Simulation summary

compound  space group  method  result
GdRbSe2  R-3m  r2SCAN  largest atom-resolved magnetic moment 6.99 Bohr magnetons; spontaneous magnetization 0.00 T; energy of the lowest non-ferromagnetic order relative to the ferromagnetic state -2 meV per magnetic atom
Mn9Cu6O20  C2/m  r2SCAN+U  largest atom-resolved magnetic moment 3.46 Bohr magnetons; spontaneous magnetization 0.92 T; Fermi-level spin polarization magnitude 100 %; energy of the lowest non-ferromagnetic order relative to the ferromagnetic state -8 meV per magnetic atom
MnZnLa2O6  R-3  r2SCAN  largest atom-resolved magnetic moment 2.50 Bohr magnetons; spontaneous magnetization 0.00 T; energy of the lowest non-ferromagnetic order relative to the ferromagnetic state -4 meV per magnetic atom
Co24Pt5  I-43m  r2SCAN  largest atom-resolved magnetic moment 2.02 Bohr magnetons; spontaneous magnetization 1.61 T; Fermi-level spin polarization magnitude 71 %; energy of the lowest non-ferromagnetic order relative to the ferromagnetic state 191 meV per magnetic atom